Simulation summary

optB88-vdW+SOC predicts that PdUGe [P-62m] has a calculated band gap of 0.00 eV.

HSE06+D3 predicts that C24H16S2 [P21/c] (at 1 GPa) has a calculated band gap of 2.40 eV.

r2SCAN+rVV10 gives ZrW2O8 [P-3m1] a calculated band gap of 4.00 eV. In the lab, ZrW2O8 (P213) shows a band gap of 4.0 eV (powder).

r²SCAN gives Mg2HfTiN4 [P-1] (P-1 order) (remark: doubtful: the cells may differ in a second way, such as a distortion that only some of them made, so their differences needn't come from the stated change) a calculated band gap of 1.01 eV.

HSE06 gives CsRb2TcO4 [I-42m] (remark: doubtful: the cells may be in different spin or electronic states, so their differences needn't come from the stated change) a calculated band gap of 1.95 eV.

r²SCAN gives AlFeSc2C [P4/mmm] (at 6 GPa) a calculated band gap of 0.00 eV.

HSE06+D3(BJ) predicts that C8H6Cl4 [P-1] has a calculated band gap of 4.28 eV.

PBEsol predicts that Mn2LaBaS5 [P4/mmm] (+0.75% biaxial strain in the (001) plane) has a calculated band gap of 0.00 eV.